{"compound": "orthorhombic TaPt", "space_group": "Pmma", "experiment": "TaPt (phase not stated): band gap 0 eV (a metal, no gap)", "method": "HISS+SOC", "calculated electronic band gap [eV]": 0.0}
{"compound": "orthorhombic Zr2Nb2CB3", "space_group": "Cmmm", "method": "HSE06 hybrid DFT", "remark": "doubtful: it includes the strain energy of another functional's geometry", "formation energy [eV/atom]": -0.7}
{"compound": "orthorhombic La2PtCu", "space_group": "Amm2", "system": "(100) biaxial strain, ε = -3.6%", "method": "DFT (PBEsol)", "DOS near E_F (about ±0.2 eV) [states/eV per atom]": 0.908, "mean magnitude of the group velocity on the Fermi surface [10⁵ m/s]": 3.772, "energy difference ΔE with respect to the unstrained lattice [meV/atom]": 15.77, "average in-plane normal stress (+ tensile, − compressive) [GPa]": -2.992}
{"compound": "orthorhombic Sn3MgO4", "space_group": "Amm2", "method": "rVV10", "V/N [Å^3/atom]": 18}